Simulation summary

Formula & Space group & Method & Remark & Enthalpy of formation [eV/atom] \\
\hline
cubic niobium monophosphide (NbP) & F$\bar{4}$3m, cubic & SevenNet-l3i5 (machine-learned potential) & - & -0.14 \\
tetragonal lead hafnium titanium oxide (Pb$_{2}$HfTiO$_{6}$) & P4/mmm, tetragonal & LDA & - & -2.77 \\
rhombohedral SnSb$_{2}$Se$_{2}$Te$_{2}$ & R3m, rhombohedral & rev-vdW-DF2 & - & -0.24 \\
orthorhombic hafnium tantalum titanium silicide (HfTaTi$_{2}$Si$_{4}$) & Pmmm, orthorhombic & WC & doubtful: it includes the strain energy of another functional's geometry & -0.49 \\
GaAl2P2N & Imm2 & PBEsol & - & -0.50 \\
orthorhombic GaB$_{5}$N$_{3}$P$_{3}$ & Amm2, orthorhombic & r²SCAN & doubtful: it includes the strain energy of another functional's geometry & 0.02 \\
tetragonal magnesium aluminum lutetium oxide (MgAlLuO$_{4}$) & I4mm, tetragonal & PBE & - & -2.35 \\
K2Fe3Ge5O14 & P-1 & PBE+U & - & -2.00 \\
orthorhombic Co-Ni-Al compound Co$_{2}$NiAl & Pmmm, orthorhombic & PBEsol & - & -0.18 \\
trigonal indium gallium aluminum antimonide (InGaAlSb$_{3}$) & P3m1, trigonal & AM05 & - & -0.10 \\
hexagonal Tl$_{3}$Cl$_{2}$I & P$\bar{6}$m2, hexagonal & PBE & - & -0.92 \\
orthorhombic ZrHfSi$_{2}$O$_{8}$ & Pmm2, orthorhombic & SevenNet-l3i5 (machine-learned potential) & - & -2.47 \\
tetragonal Nb$_{5}$TiCN$_{5}$ & P4mm, tetragonal & PBEsol & - & -1.24 \\
hexagonal Co-Cu-Al compound Co$_{2}$Cu$_{3}$Al$_{3}$ & P$\bar{6}$m2, hexagonal & PBEsol & doubtful: it includes the strain energy of another functional's geometry & -0.15 \\
tetragonal barium aluminum titanium oxide (BaAl$_{2}$TiO$_{6}$) & P4/mmm, tetragonal & PBEsol & - & -2.65 \\
orthorhombic hafnium molybdenum nitride (Hf$_{2}$MoN$_{3}$) & Immm, orthorhombic & r²SCAN & doubtful: it includes the strain energy of another functional's geometry & -1.38 \\
trigonal indium aluminum nitride (InAlN$_{2}$) & P3m1, trigonal & PET-OMat-S (machine-learned potential) & - & -0.60 \\
orthorhombic Ru-Co compound Ru$_{2}$Co & Fmmm, orthorhombic & optB86b-vdW & - & 0.47 \\
cubic lanthanum silver oxide (LaAgO$_{3}$) & Pm$\bar{3}$m, cubic & PBEsol & - & -1.63 \\
orthorhombic lithium sodium sulfide (LiNa$_{5}$S$_{6}$) & Amm2, orthorhombic & AM05 & - & -0.87 \\
monoclinic sodium nickel oxide (Na$_{2}$NiO$_{2}$) & P2$_{1}$/m, monoclinic & PBEsol & - & -1.21 \\
cubic Co-Cu compound CoCu & Pm$\bar{3}$m, cubic & PBE & doubtful: it includes the strain energy of another functional's geometry & 0.30 \\
orthorhombic magnesium zinc telluride (MgZnTe$_{2}$) & Pmn2$_{1}$, orthorhombic & PET-OMat-S+D3(BJ) (machine-learned potential) & - & -0.58 \\
CdI2-type platinum(IV) selenide & - & PBE+D3(BJ) & - & -0.38 \\
orthorhombic Al$_{4}$TeSeP$_{2}$ & Fmm2, orthorhombic & PBE & - & -0.17 \\
tetragonal indium silver oxide (InAgO) & P$\bar{4}$2m, tetragonal & PBE+D3(BJ) & doubtful: it includes the strain energy of another functional's geometry & -0.22 \\
Pd3TeSe5 & P3m1 & optB86b-vdW & - & -0.30 \\
hexagonal Cs$_{6}$O$_{2}$ICl & P$\bar{6}$m2, hexagonal & PBE & - & -1.35 \\
trigonal W$_{2}$Sn$_{2}$S$_{7}$Se & P3m1, trigonal & PBE+D3(BJ) & - & -0.47 \\
Ni6InSn & P4/mmm & BLYP & - & -0.03 \\
NaAuO & Cmme & r²SCAN & - & -0.83 \\
tetragonal yttrium scandium aluminum oxide (Y$_{2}$ScAlO$_{6}$) & P4/mmm, tetragonal & PBE & doubtful: it includes the strain energy of another functional's geometry & -3.10 \\